## HF2⁻-induced splitting of the B–O bond in the borosilicate glass model B(OH)2-OSi(OH)3 under aqueous conditions, microsolvated by 6 extra waters, 1 mol/L etchant, associative route
PBE0-D3(BJ)/SMD//B3LYP-D4 results
remark: this method missed its lab check; the change with temperature is unreliable
log₁₀(k_TST/s⁻¹) per bond (80 °C, [etchant] = 1 M): 6.4

## the aqueous cleavage of the Si-Si bond of Si(OH)3-Si(SiH3)(GeH3)2 (a cluster model of SiGe) by OH⁻, 3 further explicit waters, etchant at 1 mol/L, associative path
PBE0-D3(BJ)/SMD//B3LYP-D4 results
remark: this method missed its lab check; the change with temperature is unreliable
log₁₀(k_TST/s⁻¹) per bond (80 °C, [etchant] = 1 M): 3.6

## the aqueous cleavage of the Ge-Si bond of Ge(SiH3)(OH)2-SiH3 (a cluster model of SiGe) by OH⁻, 2 further explicit waters, etchant at 1 mol/L, associative path
PBE0-D3(BJ)/SMD//B3LYP-D4 results
remark: this method missed its lab check; the change with temperature is unreliable; ωB97M-V's barriers for Ge and SiGe are far above those from measured etch rates
log₁₀(k_TST/s⁻¹) per bond (80 °C, [etchant] = 1 M): 2.4

## acidic Mo–O hydrolysis (cluster: MoO2(OH)-OMoO2OH, model for: MoO3, etchant: aq. H3O⁺), no additional explicit waters, 1 M etchant, hydrolysis path
r2SCAN-D4/SMD//B3LYP-D4 results
remark: this method missed its lab check; the change with temperature is unreliable; rough, as its top isn't a saddle; the metal has fewer neighbors than in many solids, so may react far more easily than its film; the metal may hold too few waters; with so few waters the barrier may be far off; ωB97M-V's barriers on metals are below measured ones; forms with a further bridge, which can be much lower, were left out
log₁₀(k_TST/s⁻¹) per bond (80 °C, [etchant] = 1 M): 4.8
log₁₀(k_TST/s⁻¹) per bond (160 °C, [etchant] = 1 M): 5.0

## the aqueous oxidation of the Si-Si bond of Si(OH)F-Si on an edge of a ten-atom cage cut from silicon and capped with H, as on a (100) face (a cluster model of silicon) by H2O2 with F⁻, 3 further explicit waters, etchant at 1 mol/L, its parts already together, multistep oxidation
r2SCAN-D4/SMD//B3LYP-D4 results
remark: this method missed its lab check; the change with temperature is unreliable
log10 of the Eyring rate constant per bond (s⁻¹) at 80 °C and 1 M preassociated etchant: 7.7

## In–N bond cleavage in [In(OH)3–NH2]⁻ (a cluster model of InN in alkaline solution) by aqueous HF2⁻, 3 added explicit waters, c(etchant) = 1 mol/L, via initial addition of the new group to the metal
LC-ωPBE-D3(BJ)/SMD//B3LYP-D4 results
remark: this method missed its lab check; the change with temperature is unreliable; continuum solvation is poor at so high a charge; another path, with a much lower barrier, may be taken instead; the metal has fewer neighbors than in many solids, so may react far more easily than its film; the metal may hold too few waters; ωB97M-V's barriers on metals are below measured ones
log₁₀(k_TST/s⁻¹) per bond (80 °C, [etchant] = 1 M): 7.7

## the aqueous cleavage of the Si-Ge bond of SiH(GeH3)(OH)-GeH3 (a cluster model of SiGe) by HF2⁻ with NH4⁺, 3 further explicit waters, etchant at 1 mol/L, its parts already together, associative path
PBE0-D3(BJ)/SMD//B3LYP-D4 results
remark: this method missed its lab check; the change with temperature is unreliable; ωB97M-V's barriers for Ge and SiGe are far above those from measured etch rates
log10 of the Eyring rate constant per bond (s⁻¹) at 80 °C and 1 M preassociated etchant: 2.5

## the aqueous cleavage of the Si-Si bond of Si(OH)3-SiH2BH3⁻ (a cluster model of boron-doped silicon) by OH⁻, 3 further explicit waters, etchant at 1 mol/L, associative path
LC-ωPBE-D3(BJ)/SMD//B3LYP-D4 results
remark: this method missed its lab check; the change with temperature is unreliable; continuum solvation is poor at so high a charge
log₁₀(k_TST/s⁻¹) per bond (80 °C, [etchant] = 1 M): -3.3

## Si–O scission in Si(OH)3–OAl(OH)3⁻ by OH⁻ in aqueous solution (cluster model for Al-bearing silicate), microsolvated by 3 extra waters, 1 mol/L etchant, associative route
ωB97M-V/SMD//B3LYP-D4 results
remark: this method missed its lab check; continuum solvation is poor at so high a charge; the metal has fewer neighbors than in many solids, so may react far more easily than its film; the metal may hold too few waters; forms with a further bridge, which can be much lower, were left out
log₁₀(k_TST/s⁻¹) per bond (25 °C, [etchant] = 1 M): 0.6

## the aqueous cleavage of the Si-N bond of Si(CH3)2(NH2)-NHSiH3 (a cluster model of SiCN) by HO2⁻ (keeping its O-O bond), 3 further explicit waters, etchant at 1 mol/L, associative path
LC-ωPBE-D3(BJ)/SMD//B3LYP-D4 results
remark: this method missed its lab check; the change with temperature is unreliable; ωB97M-V's Si-N barriers are far below those from measured etch rates
log₁₀(k_TST/s⁻¹) per bond (80 °C, [etchant] = 1 M): -0.8

## the aqueous oxidation of the Ge-Ge bond of GeH3-GeH3 (a cluster model of germanium) by peracetic acid with HF, 3 further explicit waters, etchant at 1 mol/L, its parts already together, one-step oxidation
LC-ωPBE-D3(BJ)/SMD//B3LYP-D4 results
remark: this method missed its lab check; the change with temperature is unreliable; B3LYP-D4 and ωB97M-V disagree, so the saddle may be misplaced; ωB97M-V's barriers for Ge and SiGe are far above those from measured etch rates
log10 of the Eyring rate constant per bond (s⁻¹) at 80 °C and 1 M preassociated etchant: -15.5

## the aqueous cleavage of the Si-O bond of Si(OH)F2-OSiH3 (a cluster model of SiO2) by H3PO4 with H3O⁺, 3 further explicit waters, etchant at 1 mol/L, its parts already together, associative path
r2SCAN-D4/SMD//B3LYP-D4 results
remark: this method missed its lab check; the change with temperature is unreliable
log10 of the Eyring rate constant per bond (s⁻¹) at 80 °C and 1 M preassociated etchant: 1.8
log10 of the Eyring rate constant per bond (s⁻¹) at 160 °C and 1 M preassociated etchant: 1.9